Computed values

1. MAX-phase Ta2GaC, Sn_Ta, 1/16 substitution: MS-PBEl density of states within about 0.4 eV of the Fermi level 0.359 states/eV per atom
2. niobium(IV) selenide (P63/mmc), Bi_Se (site 2 of 2), 1/32 substitution: HISS (remark: doubtful: the cells may differ in a second way, such as a distortion that only some of them made, so their differences needn't come from the stated change) density of states within about 0.4 eV of the Fermi level 0.448 states/eV per atom
3. LaCoAl (Pbcm): r2SCAN-L density of states within about 0.4 eV of the Fermi level 0.760 states/eV per atom
4. Ta2TiO6 (P42/mnm), neutral v_Ta, 36-site supercell: DFT-PBEsol density of states within about 0.4 eV of the Fermi level 0.374 states/eV per atom, net spin moment of the cell 0.000 μB, largest spin moment on one atom 0.000 μB
5. HfTi4NbN6 (P3m1), neutral v_N (site 5 of 6), 48-site supercell: vdW-DF3-opt2 density of states within about 0.4 eV of the Fermi level 0.419 states/eV per atom
6. Mg15Y (P-6m2), Zn_Mg (site 5 of 5), 1/30 substitution: DFT-PBEsol density of states within about 0.4 eV of the Fermi level 0.483 states/eV per atom
7. D022 TaPd3, Sc_Ta, doped with 20% scandium: r2SCAN+SOC density of states within about 0.4 eV of the Fermi level 0.373 states/eV per atom
8. L10 NiFe (P4/mmm), Au substituting for Ni, 1 in 16: r2SCAN+rVV10 density of states within about 0.4 eV of the Fermi level 0.608 states/eV per atom, spin polarisation near the Fermi level -55.43 %, net spin moment of the cell 56.2 μB, largest spin moment on one atom 2.996 μB
9. Ta8B15P (P-6m2): rSCAN density of states within about 0.4 eV of the Fermi level 0.330 states/eV per atom
10. Mo6AgSe8 (R-3): DFT-r2SCAN density of states within about 0.4 eV of the Fermi level 0.545 states/eV per atom
11. Sc5Te2 (Cmcm): DFT-PBEsol (remark: doubtful: it relaxed to a cell whose proportions differ from the given one's by over 8%) density of states within about 0.4 eV of the Fermi level 1.018 states/eV per atom
12. TiTa5Al2C4 (P-3m1), neutral Ta_Al, 48-site supercell: BEEF-vdW density of states within about 0.4 eV of the Fermi level 0.296 states/eV per atom
13. Ta2NbIr (P42/mmc): OFR2 density of states within about 0.4 eV of the Fermi level 0.622 states/eV per atom
14. Ti3Pt4Si4 (C2/m), neutral Pt_i, 33-site supercell: DFT-PBEsol density of states within about 0.4 eV of the Fermi level 0.610 states/eV per atom
15. TiNb5Ge2 (Amm2): HSE12s density of states within about 0.4 eV of the Fermi level 0.552 states/eV per atom, energy of mixing from Ti3Ge and Nb3Ge in the Cmcm structure 32.91 meV/atom
16. Zr6RuIn (R-3): r2SCAN+D3(BJ) density of states within about 0.4 eV of the Fermi level 0.919 states/eV per atom
17. Zr3GeN (Cmcm), C substituting for N, 1 in 6: DFT (LDA) density of states within about 0.4 eV of the Fermi level 0.508 states/eV per atom
18. Ba2ScPd4Sn3 (P-4m2): r2SCAN+SOC density of states within about 0.4 eV of the Fermi level 0.614 states/eV per atom
19. RhAgP2O8 (P-1): DFT-r2SCAN (remark: doubtful) density of states within about 0.4 eV of the Fermi level 0.335 states/eV per atom, spin polarisation near the Fermi level -21.70 %
20. PdIn6 (P4/mmm), neutral In vacancy (site 2 of 3), 28-atom cell: AM05 density of states within about 0.4 eV of the Fermi level 0.466 states/eV per atom
21. Hf4ZnN2S (P-6m2), C_N, 1/8 substitution: r2SCAN+rVV10 density of states within about 0.4 eV of the Fermi level 0.271 states/eV per atom
22. Hf4PtPd (P4/mmm), Ti_Hf (next to 9 Hf, 1 Pd and 4 Pt), doped with 12.5% titanium: optB88-vdW density of states within about 0.4 eV of the Fermi level 0.630 states/eV per atom
23. Sr3Ca5 (R-3m): DFT-r2SCAN density of states within about 0.4 eV of the Fermi level 1.098 states/eV per atom
24. SrCaNiZn (R3m), neutral Zn-on-Ni antisite, 28-atom cell: DFT-r2SCAN density of states within about 0.4 eV of the Fermi level 0.673 states/eV per atom